{"formula": "amorphous Al₂O₃ with an OH coverage of 7.2 nm⁻²", "case": "etch step *Al + *OH + HF(g) + NH3(g) → *Al-F + H2O(g) + NH3(g) (HF turning OH into H2O, with NH3 as the proton's relay), 1.11 nm² cell", "xc": "transition-state theory on ωB97M-V//r²SCAN+rVV10", "remark": "not checked against measurements; a barrierless path may exist; one patch of a glass that a learned potential made; the products lie above the transition state; the surface is metastable, as it has a lower form", "log10 of the rate coefficient in s⁻¹ for crossing the activation barrier from the adsorbed state, 25 °C": 7.5, "log10 of the rate coefficient in s⁻¹ for crossing the activation barrier from the adsorbed state, 250 °C": 9.7, "log10 of the rate coefficient in s⁻¹ for crossing the activation barrier from the adsorbed state, 600 °C": 10.8}
{"formula": "Si0.5Ge0.5(100)-(2×1), with one H on each dimer atom", "case": "reaction Si-H* + MoO2Cl2 → Si-MoO2Cl* + HCl (ligand exchange on a hydrogen-ended surface), 1.22 nm² cell", "xc": "transition-state theory on r²SCAN+rVV10", "remark": "not checked against measurements; one random arrangement of the alloy", "lg(k/s⁻¹), adsorbed state → TS, at 300 °C": 2.3, "lg(k/s⁻¹), adsorbed state → TS, at 400 °C": 3.9}
{"formula": "OH-terminated α-cristobalite SiO₂(101), 4.9 single SiOH/nm²", "case": "reaction Zn-O-H* + Hf(NMe2)4 → Zn-O-Hf(NMe2)3* + HNMe2 (next cycle's ligand exchange; following O-H* + ZnMe2 → O-ZnMe* + CH4 and then O-ZnMe* + H2O → O-Zn(OH)* + CH4; the grafted Zn is bonded to one O and one OH of the surface), 1.63 nm² cell", "xc": "transition-state theory on HSE06-D3(BJ)//r²SCAN+rVV10", "remark": "r2SCAN+rVV10 missed its lab check on barriers; a barrierless path may exist; a lower path may exist; the products lie above the transition state", "lg(k/s⁻¹), adsorbed state → TS, at 100 °C": 8.4, "lg(k/s⁻¹), adsorbed state → TS, at 200 °C": 9.4, "lg(k/s⁻¹), adsorbed state → TS, at 300 °C": 10.0, "lg(k/s⁻¹), adsorbed state → TS, at 400 °C": 10.4}
{"formula": "clean Si(001)-(2×1) with rebonded SB steps", "case": "reaction NH3(g) → NH2* + H* (dissociative adsorption) at two neighbouring rebonded atoms at a step's foot (bare Si and bare Si), 4.73 nm² cell", "xc": "transition-state theory on HSE06-D3(BJ)//r²SCAN+rVV10", "remark": "r2SCAN+rVV10 missed its lab check on barriers; its electronic state is in doubt; other bonds change too; the steps were kept buckled, though a level form with spins is lower in some methods", "lg(k/s⁻¹), adsorbed state → TS, at 400 °C": 7.7, "lg(k/s⁻¹), adsorbed state → TS, at 600 °C": 8.7, "lg(k/s⁻¹), adsorbed state → TS, at 800 °C": 9.4, "lg(k/s⁻¹), adsorbed state → TS, at 1000 °C": 9.9}
{"formula": "Si₀.₇₅Ge₀.₂₅ (001) 2x1, clean, fully strained to Si, in-plane strain −1.0%", "case": "reaction GeH4(g) → GeH3* + H* (dissociative adsorption) at the two atoms of one dimer (bare Ge and bare Ge), 2.36 nm² cell", "xc": "transition-state theory on r²SCAN+rVV10", "remark": "this method missed its lab check on barriers; one random arrangement of the alloy", "lg(k/s⁻¹), adsorbed state → TS, at 800 °C": 9.6, "lg(k/s⁻¹), adsorbed state → TS, at 1000 °C": 10.0}
{"formula": "NH₂/H-terminated AlN(101̄0), with one NH₂ per surface Al and one H per surface N", "case": "reaction N-H* + AlBr3 → N-AlBr2* + HBr (first ligand exchange), 0.93 nm² cell", "xc": "transition-state theory on r²SCAN+rVV10", "remark": "this method missed its lab check on barriers; the products lie above the transition state", "lg(k/s⁻¹), adsorbed state → TS, at 100 °C": 5.1, "lg(k/s⁻¹), adsorbed state → TS, at 200 °C": 6.5, "lg(k/s⁻¹), adsorbed state → TS, at 300 °C": 7.4, "lg(k/s⁻¹), adsorbed state → TS, at 400 °C": 8.1}
{"formula": "H-covered Ge(001)-2×1, with one C atom as the first atom's partner in its dimer", "case": "reaction H* + H* → H2(g) (recombinative desorption) at neighbouring atoms of two dimers in one row (Ge-H and Ge-H), 2.56 nm² cell", "xc": "transition-state theory on r²SCAN+rVV10", "remark": "this method missed its lab check on barriers", "log10 of k in 1/s for the activated step at a temperature of 300 °C": -1.0, "log10 of k in 1/s for the activated step at a temperature of 400 °C": 1.2, "log10 of k in 1/s for the activated step at a temperature of 500 °C": 2.7}
{"formula": "bare β-Si3N4(10-10)", "case": "etch step CH3Cl(g) → CH3 (on 1 N) + Cl (on 1 Si), with the surface's N-Si parted (CH3Cl breaking its C-Cl bond), 1.32 nm² cell", "xc": "transition-state theory on r²SCAN+rVV10", "remark": "not checked against measurements", "log₁₀[k(25 °C)/s⁻¹] for reaction from the adsorbed complex": 3.2, "log₁₀[k(250 °C)/s⁻¹] for reaction from the adsorbed complex": 7.0, "log₁₀[k(600 °C)/s⁻¹] for reaction from the adsorbed complex": 9.0}
{"formula": "Ir(111) + 1.0 O nm⁻² (terrace)", "case": "etch step *Ir + *O → IrO(g) (the Ir is an adatom, and takes O from the terrace), 1.02 nm² cell", "xc": "transition-state theory on rev-vdW-DF2//r²SCAN+rVV10", "remark": "not checked against measurements; a higher saddle may lie on the way; its electronic state is in doubt; the products lie above the transition state", "log10 of the rate constant of the barrier-crossing step at 25 °C, with k in s⁻¹": 3.6, "log10 of the rate constant of the barrier-crossing step at 250 °C, with k in s⁻¹": 7.7, "log10 of the rate constant of the barrier-crossing step at 600 °C, with k in s⁻¹": 9.8}
{"formula": "Br-terminated Ge(100)-(2×1) (one Br per dimer atom)", "case": "etch step (*Ge)GeBr3 → *GeBr + GeBr2(g) (GeBr2 leaving; once the site has reacted with 2 Br2), 1.28 nm² cell", "xc": "transition-state theory on HSE06-D3(BJ)//r²SCAN+rVV10", "remark": "r2SCAN+rVV10 missed its lab check on barriers; includes the strain of a crowded layer", "log (base 10) of the elementary rate constant for barrier crossing, in 1/s, at a temperature of 25 °C": 6.8, "log (base 10) of the elementary rate constant for barrier crossing, in 1/s, at a temperature of 250 °C": 9.4, "log (base 10) of the elementary rate constant for barrier crossing, in 1/s, at a temperature of 600 °C": 10.7}
{"formula": "W(110) with 0.9 Br per nm² on its terrace", "case": "etch step *W + *Br → WBr(g) (the W is an adatom, and takes Br from the terrace), 1.13 nm² cell", "xc": "transition-state theory on rev-vdW-DF2//r²SCAN+rVV10", "remark": "not checked against measurements; a higher saddle may lie on the way; the products lie above the transition state", "log10 of the rate constant of the barrier-crossing step at 25 °C, with k in s⁻¹": 5.3, "log10 of the rate constant of the barrier-crossing step at 250 °C, with k in s⁻¹": 8.5, "log10 of the rate constant of the barrier-crossing step at 600 °C, with k in s⁻¹": 10.2}
{"formula": "Mo(110) with 0.9 I per nm² on its terrace", "case": "etch step *MoI2 + *I → MoI3(g) (the Mo is an adatom, and takes I from the terrace), 1.12 nm² cell", "xc": "transition-state theory on r²SCAN+rVV10", "remark": "not checked against measurements; the products lie above the transition state", "log10 of the rate constant of the barrier-crossing step at 25 °C, with k in s⁻¹": 6.2, "log10 of the rate constant of the barrier-crossing step at 250 °C, with k in s⁻¹": 8.8, "log10 of the rate constant of the barrier-crossing step at 600 °C, with k in s⁻¹": 10.2}